At the PBEsol+DMFT level, trigonal Ta$_2$W$_3$Mo$_4$ (P-3m1, No. 164) shows a highest long-lived on-site d-electron moment in the paramagnetic (PM) phase of 0.082 Bohr magnetons, a largest instantaneous d-shell magnetic moment of 1.715 Bohr magnetons and a quasiparticle mass renormalisation of 1.039. According to PBEsol+DMFT, trigonal MoCl$_6$ (P-31m, No. 162) (at 2 GPa) has a highest long-lived on-site d-electron moment in the paramagnetic (PM) phase of 0.042 Bohr magnetons and a largest instantaneous d-shell magnetic moment of 1.700 Bohr magnetons.